Within r²SCAN on r²SCAN+rVV10 geometries, a Cl atom (in Cl3Sn; bonded to Sn, and to Al of the surface; one of 3 alike) of reacted SnCl4 (split into Cl3Sn (on Al and O) and Cl (on Al)) on clean (0001) face of Al2O3 in the alpha phase (surface concentration Γ = 0.73 nm⁻²) (remark: other products may be lower; less sure, as electrons probably drifted into a level that the hole pulls down) is found to have a Bader charge of Cl (with the core hole, counting its charge) of 0.05 e and an adsorbate's gain of Bader electrons with the core hole (which overstates the charge transfer) of 0.29.